Calculated properties

Within r2SCAN+rVV10, the reaction Ta-O-H* + SiH(NMe2)3 → Ta-O-SiH(NMe2)2* + HNMe2 (next cycle's ligand exchange; following O-H* + TaCl5 → O-TaCl4* + HCl and then O-TaCl4* + H2O → O-TaCl3(OH)* + HCl and then O-TaCl3(OH)* + H2O → O-TaCl2(OH)2* + HCl and then O-TaCl2(OH)2* + H2O → O-TaCl(OH)3* + HCl and then O-TaCl(OH)3* + H2O → O-Ta(OH)4* + HCl; the grafted Ta is bonded to one O and one OH of the surface) on α-cristobalite SiO$_{2}$(101) with a single-silanol density of 4.9 nm⁻² (1.63 nm² supercell) (remark: this method missed its lab check on barriers; a barrierless path may exist; a higher saddle may lie on the way; the saddle covers only a later part of the step) is found to have an activation barrier (from the adsorbed state) of 0.42 eV, a transition-state energy (relative to the separated reactants) of -0.93 eV and an overall barrier (largest rise from any state to a later one, desorption included) of 0.43 eV.